We ran ωB97M-V/SMD//B3LYP-D4 with no outer waters on [Ti(C₄H₆NO₄)(OH)₃(H₂O)](aq) (distorted octahedral, singlet, ligand bound by 1 amine N and 1 carboxyl O, protonated at carboxyl O; ligand, in any protonation state: L-aspartate) and found that its Wiberg bond order from Ti to the ligand's carboxyl O is 0.48, its Wiberg bond order from Ti to the ligand's amine N is 0.33, its lowest Wiberg bond order from Ti to hydroxide is 0.93, its highest Wiberg bond order from Ti to hydroxide is 0.97 and its Wiberg bond order from Ti to water is 0.23.
When [TiO(C₂H₃O₂)(OH)₃(H₂O)]2- in aqueous media (distorted octahedral, singlet, ligand bound by 1 carboxyl O; ligand, in any protonation state: acetate) is calculated with ωB97M-V/SMD//B3LYP-D4 with no outer waters, the Wiberg bond order from Ti to the ligand's carboxyl O is 0.15, the Wiberg bond order from Ti to oxo is 1.75, the lowest Wiberg bond order from Ti to hydroxide is 0.63, the highest Wiberg bond order from Ti to hydroxide is 0.69 and the Wiberg bond order from Ti to water is 0.22.
We ran ωB97M-V/SMD//B3LYP-D4 with no outer waters on [TiO(C₃H₄O₄)(H₂O)₄]²⁺ in aqueous solution (distorted octahedral, singlet, ligand bound by 1 carboxyl O, protonated at carboxyl O ×2; ligand, in any protonation state: malonate) and found that its Wiberg bond order from Ti to the ligand's carboxyl O is 0.16, its Wiberg bond order from Ti to oxo is 2.13, its lowest Wiberg bond order from Ti to water is 0.38 and its highest Wiberg bond order from Ti to water is 0.42.
When aqueous [TiO(C4H6O6)(H2O)4]²⁺ (distorted octahedral, singlet, ligand bound by 1 carboxyl O, protonated at alcohol O ×2 and carboxyl O ×2; ligand, in any protonation state: L-tartrate) is calculated with ωB97M-V/SMD//B3LYP-D4 with no outer waters, the Wiberg bond order from Ti to the ligand's carboxyl O is 0.14, the Wiberg bond order from Ti to oxo is 2.12, the lowest Wiberg bond order from Ti to water is 0.38 and the highest Wiberg bond order from Ti to water is 0.43.
We ran ωB97M-V/SMD//B3LYP-D4 with no outer waters on aqueous [TiO(C3H2O4)(H2O)3] (distorted octahedral, singlet, ligand bound by 2 carboxyl O; ligand, in any protonation state: malonate) and found that its Wiberg bond order from Ti to the ligand's carboxyl O is 0.56, its Wiberg bond order from Ti to oxo is 1.99, its lowest Wiberg bond order from Ti to water is 0.12 and its highest Wiberg bond order from Ti to water is 0.33.